First-principles data

Compound & Space group & System & Method & Remark & Result \\
\hline
Cl at the coincidence interface of Rh(111) with O-terminated α-quartz SiO2(0001) & - & substituting on the most open Rh site, one solute atom per 0.81 nm², matched at 13:4 surface cells, rotated by 13.9°, SiO2 strained by -1.5% and -1.5% & DFT (r2SCAN) & not checked against measurements; an idealized interface, with no sites tried inside the SiO2; a lower, rearranged form isn't counted & segregation energy from a substitutional site in bulk Rh (negative if bound) -3.00 eV \\
the gas-phase ion-pair formation e⁻ + Se(iPr)2 → Se(iPr)⁻ + iPr⁺ + e⁻ & - & - & PBE0-D3(BJ)//ωB97X-D3(BJ) & not checked against measurements & thermochemical threshold energy at 0 K 8.04 eV \\
clean Rh(111) & - & Br atom (bonded to 3 Rh of the surface; one of 2 alike) of reacted Br2 (split into 2 × Br (on Rh)), adsorbed at an areal density of 1.01/nm² & r2SCAN+rVV10 & other products may be lower & shortest bond length Br-Rh (to the surface) 2.53 Å; longest bond length Br-Rh (to the surface) 2.56 Å; height above the adsorbate-free surface's top heavy atom 2.0 Å \\
RP Ca$_{3}$Zr$_{2}$O$_{7}$ & - & (001) film at -2% biaxial strain, space group Cmc21, the ideal Ruddlesden-Popper cell's axes a ≤ b & PBEsol on r2SCAN+rVV10 geometries & this method missed its lab check & optical permittivity along a 4.41; optical permittivity along b 4.41; optical permittivity along c 4.32 \\
α-cristobalite SiO$_{2}$(101) slab terminated with chlorine at 4.9 atoms/nm² & - & tricarbonyl(trimethylenemethane)ruthenium adsorbed, slab cell with a surface area of 1.63 nm² & r2SCAN+rVV10 & - & shortest distance from the molecule's O to the surface's Cl 3.18 Å; net Bader charge of the adsorbed molecule -0.02 e \\
CoSi$_{2}$ & #225 & fluorite-type structure, under a constant hydrostatic pressure of 4 GPa, in shear on (001) along [110], other stresses relaxed, stress and strain counted from the hydrostatic state & DFT (r2SCAN) & - & true shear stress (at 1.4% shear strain) 1.47 GPa; true shear stress (at 3.5% shear strain) 3.70 GPa; true shear stress (at 7% shear strain) 7.17 GPa; true shear stress (at 10.5% shear strain) 9.89 GPa \\
(Mg, Ti)-codoped GaN in the rocksalt structure (16.7% and 16.7% of cation sites, respectively) & - & σ = 0, single SQS configuration, Ga$_{32}$Mg$_{8}$Ti$_{8}$N$_{48}$ & r2SCAN+rVV10 & this method missed its lab check & energy relative to the wurtzite phase 435.7 meV per formula unit \\
a free-standing (0001) film of 4 cation layers cut from wurtzite (P63mc) ZnO & - & bare, faces named by its polarization as cut & r2SCAN+rVV10 & not checked against measurements; the film left that phase as it relaxed, and what it became depends on the search & mean bond length of O bound to 3 cations (at the polarization's negative face) 1.87 Å; mean Bader charge of O bound to 3 cations (at the polarization's negative face) -1.26 e \\
gas-phase dissociative ionization e⁻ + SiCl2(NHMe2) → SiCl2⁺ + HNMe2 + 2 e⁻ & - & - & CCSD(T)//ωB97X-D3(BJ) & not checked against measurements & thermochemical threshold energy at 0 K 10.84 eV \\
gaseous AlMe2(NEtMe) & - & name: (ethylmethylamido)dimethylaluminium & r2SCAN-D4//ωB97X-D3(BJ) & this method's mean absolute error is over its lab check's limit & vertical ionization energy 7.85 eV \\
amorphous InGaZnO4 of low density (5.24 g/cm³) & - & O atom (bonded to 1 In, 1 Ga and 1 Zn; 2.89 Å from the defect) at interstitial H (charge -1; as H on metal; nearest metals Zn at 1.6 Å, Zn at 1.7 Å, Ga at 3.0 Å, In at 3.1 Å and Zn at 3.1 Å) & LAK on r2SCAN geometries & such values missed their lab check; a learned potential made the glass; usually not the lowest form at this charge; includes a lasting rearrangement of the glass & quadrupole coupling C_Q of ¹⁷O 4.53 MHz \\
amorphous gallium zinc oxide (5:1 Ga:Zn) with one O replaced by Cl & - & Ga–O bond distances of 1.87, 1.93 and 1.95 Å at this oxygen site before the defect is introduced & DD-PBE0 & a learned potential made the glass; not checked against measurements; one site in one model; includes a lasting rearrangement of the glass & reaction energy of filling the O vacancy (negative if favourable) (from ½Cl2, charge 0 when empty and +1 when filled, Fermi level at the conduction band minimum) -0.37 eV; reaction energy of filling the O vacancy (negative if favourable) (from ½Cl2, charge +2 when empty and +1 when filled, Fermi level at the conduction band minimum) -2.23 eV \\
hydroxylated monoclinic HfO$_{2}$(-111) with terminal and bridging OH densities of 2.3 and 2.3 nm⁻² respectively & - & band of the O-H stretch of hydrogen-bonded OH bonded to two Hf (the higher in wavenumber of 2 such; one mode per cell) at the reacting site after the step O-H* + Hf(OMe)4 → O-Hf(OMe)3* + MeOH, A$_{cell}$ = 1.3 nm² & DFT (PBEsol) & not checked against measurements; the product may have lower forms & infrared intensity (per cell, field normal to the surface) 41 km/mol \\
Pt(acac)2* on the Pt(111) surface & - & acac: acetylacetonate & RPBE//rev-vdW-DF2 & the same calculation in rev-vdW-DF2 missed its lab check & adsorption energy (negative if bound) 0.64 eV; formation energy (against Pt(s), CH4(g), H2O(g) and H2(g)) 14.40 eV \\
bixbyite In$_{2}$O$_{3}$ & - & interstitial cobalt atom, lowest-energy state along the hop path & DFT (r2SCAN) & a rival form or path lies close; the supercell may bias an open shell's anisotropy; not checked against measurements & lowest principal value of the elastic dipole (positive if it expands the crystal) (charge +2, Fermi level at the valence band top) 7.1 eV; middle principal value of the elastic dipole (positive if it expands the crystal) (charge +2, Fermi level at the valence band top) 7.1 eV; highest principal value of the elastic dipole (positive if it expands the crystal) (charge +2, Fermi level at the valence band top) 10.7 eV \\
amorphous In-Ga-Zn oxide (In:Ga:Zn = 2:1:1) & - & In atom (bonded to 6 O; 3.98 Å from the defect) at interstitial H (charge +1; as a hydroxyl; nearest metals Zn at 2.3 Å, Ga at 2.4 Å, Zn at 2.9 Å, Zn at 3.0 Å and In at 3.0 Å) & DFT (r2SCAN) & not checked against measurements; a learned potential made the glass; the structure isn't a minimum in HSE06; without the cell's charged background, about 0.2 eV higher per unit of positive charge; with the core hole its sign may differ & initial-state In 1s binding-energy shift (relative to its element's mean in the defect-free film) 0.07 eV; initial-state In 1s binding-energy shift (relative to the same atom without the defect) -0.05 eV \\
clean W(110) & - & Mo(CO)6 adsorbed on a full inhibitor layer of ethanethiol (bound by EtSH → C2H5S* + ½ H2; 6.1 per nm²), slab cell with a surface area of 1.48 nm² & r2SCAN+rVV10 & not checked against measurements & molecular adsorption energy (negative if bound) -0.36 eV \\
Al(CH$_{3}$CH(CH$_{2}$)CH$_{3}$)3F* + TiF$_{3}$* → Al(CH$_{3}$CH(CH$_{2}$)CH$_{3}$)2F* + Ti(CH$_{3}$CH(CH$_{2}$)CH$_{3}$)F$_{3}$* on the Al-terminated Al$_{3}$Ti(110) surface & - & - & harmonic transition-state theory on r2SCAN+rVV10//rev-vdW-DF2 & the same calculation in rev-vdW-DF2 missed its lab check on barriers; the barrier may be too low, as DFT didn't follow the whole path & log10 of the backward rate constant in s⁻¹ (300 °C, per site at unit coverages) 1.7 \\
amorphous oxide with a metal composition of In:Ga:Zn = 1:4:1 & - & Ga atom (bonded to 4 O; 3.69 Å from the defect) at an O vacancy (charge +2; the missing O was bonded to 3 Ga; nearest metals Ga at 1.8 Å, Ga at 2.1 Å, Ga at 2.3 Å, In at 2.8 Å and Ga at 3.3 Å) & HSE06 on r2SCAN geometries & such values missed their lab check; a learned potential made the glass; includes a lasting rearrangement of the glass; the sign means little, as η is near 1 & quadrupole coupling C_Q of ⁷¹Ga 11.7 MHz \\
O dangling bond (backed by one Hf) with added H near the interface of amorphous HfO2 on monolayer WSe2 & - & in the amorphous HfO$_{2}$, 1.3 Å away from interface 1 & r2SCAN+rVV10 & one site in one model; a lower structure may be missing; not checked against measurements & passivation reaction energy (negative if exothermic) exchanging atoms with H2 molecules (Fermi level at mid-gap of monolayer WSe2) -2.02 eV \\
GaN(10-10), with one F on each top Ga and one H on each top N & - & band of the antisymmetric Ga-N stretch of NH bonded to three Ga (mixed with the skeletal bend at NH bonded to three Ga; skeletal bend at Ga bonded to F and three N; 11 modes per cell), A$_{cell}$ = 1.0 nm² & rev-vdW-DF2 & - & mean length of the stretching bonds 1.947 Å \\
TiSi$_{2}$ & #70 & aluminum diffusion by exchange with a vacancy, at a Si lattice site with a paired Si vacancy, cell axes ordered a < b < c, rich limits bounded by the pure elements or by spontaneously forming vacancies, no competing compounds included & DFT (r2SCAN) & this method missed its lab check; diffusion in real samples may be far faster & activation energy of diffusion with equilibrium vacancies (Ti-rich) 2.39 eV; activation energy of diffusion with equilibrium vacancies (Si-rich) 3.18 eV \\
protolysis reaction TiBr$_{4}$(g) + HN(CH$_{3}$)$_{2}$(g) → Ti(N(CH$_{3}$)$_{2}$)Br$_{3}$(g) + HBr(g) & - & - & r2SCAN-D4//ωB97X-D3(BJ) & the same calculation in ωB97M-V missed its lab check on activation energies; the saddle lies below the separated products & activation enthalpy at 298 K (from separated reactants, singlet path) 27.0 kJ/mol \\
adlayer of acac on Al-terminated RuAl(100) & - & 1.07 nm² cell, acac: acetylacetonate & rev-vdW-DF2 & not checked against measurements & mean formation energy per adsorbate (0.9 per nm², against CH4(g), H2O(g) and H2(g)) 2.84 eV; mean formation energy per adsorbate (2.8 per nm², against CH4(g), H2O(g) and H2(g)) 2.73 eV; mean formation energy per adsorbate (3.7 per nm², against CH4(g), H2O(g) and H2(g)) 3.22 eV \\
Hf-O bond breaking by HBr(aq) in HfO$_{2}$ modeled as a Hf(OH)$_{3}$-OHf(OH)$_{3}$ cluster & - & pathway with the new ligand coordinating to the metal first, 3 additional explicit waters, preformed etchant complex at 1 mol/L & PBE0-D3(BJ)/SMD//B3LYP-D4 & this method missed its lab check; the change with temperature is unreliable; the metal has fewer neighbors than in many solids, so may react far more easily than its film; the metal may hold too few waters; ωB97M-V's barriers on metals are below measured ones; forms with a further bridge, which can be much lower, were left out & log10 of the Eyring rate per bond in s⁻¹ (80 °C, 1 mol/L of preassociated etchant) 5.5 \\
the gas-phase dissociative electron attachment e⁻ + InHCl → InH + Cl⁻ & - & - & r2SCAN-D4//ωB97X-D3(BJ) & not checked against measurements & thermochemical threshold energy at 0 K -0.64 eV \\
clean Ru(0001) & - & reaction Hf(NMe2)4 → C8H23HfN4* + H* (by C-H scission; Hf(NMe2)4 = tetrakis(dimethylamido)hafnium) at a full inhibitor layer of benzotriazole (bound by benzotriazole → C6H5N3*; 1.9 per nm²), less one molecule per cell,, slab cell with a surface area of 1.57 nm² & r2SCAN+rVV10 & - & Bader charge of the reacting Ru atom at the transition state 0.06 e; Bader charge of the reacting C atom at the transition state 0.23 e; Bader charge of the reacting H atom at the transition state -0.06 e \\
the second intermediate in the aqueous cleavage of the Si-O bond of Si(OH)3-OAl(OH)3⁻ (a cluster model of a silicate of Al) by OH⁻ & - & 3 further explicit waters, etchant at 1 mol/L, associative path; at this point: adduct & ωB97M-V/SMD//B3LYP-D4 & continuum solvation is poor at so high a charge & Si-O Wiberg bond order (bond to the leaving group) 0.39; intrinsic atomic orbital charge on the central Si 1.86 e; intrinsic atomic orbital charge on the leaving O -0.93 e \\
gas-phase oxidative addition of Si$_{2}$H$_{6}$ to Ni(CO)$_{3}$ to form Ni(SiH$_{3}$)$_{2}$(CO)$_{3}$ & - & - & CCSD(T)//ωB97X-D3(BJ) & the same calculation in ωB97M-V missed its lab check on transition metals' reaction enthalpies; the bond is only partly broken in the product & reaction enthalpy at 298 K -38.3 kJ/mol \\
near-interfacial interstitial H in a stack of nitrided SiO$_{2}$ on the polar faces of 4H-SiC & - & 4.9 Å into the 4H-SiC from interface 1, the Si face, (0001), of 4H-SiC against nitrided SiO2, bonded to 1 C + 1 Si at charge +1, bonded to 2 Si at charge -1 & TASK & one site in one model; its depth differs with its charge; the same calculation in HSE06 missed its lab check & transition level above valence band of 4H-SiC (+1/-1) 1.64 eV \\
2H-AlN & - & iridium-on-aluminum substitution & hybrid DFT (HSE06) & - & distance from the Ir atom to its nearest neighbour, N (charge -1) 2.10 Å; displacement of the Ir atom from the lattice site (charge -1) 0.13 Å; distance from the Ir atom to its nearest neighbour, N (charge -2) 2.03 Å; displacement of the Ir atom from the lattice site (charge -2) 0.46 Å; distance from the Ir atom to its nearest neighbour, N (charge -3) 2.07 Å; displacement of the Ir atom from the lattice site (charge -3) 0.54 Å \\
rutile TiO2 with 1 Sn for Ti in 8 formula units & - & stress-free & HSE06 on r2SCAN+rVV10 geometries & not checked against measurements & energy relative to 0.875 rutile TiO2 + 0.125 rutile SnO2 38.3 meV per formula unit \\